Simulation summary

According to HSE06, Ba2Sc2O5 [P4/mmm] (at 6 GPa) has a volume per atom of 15 Å3/atom.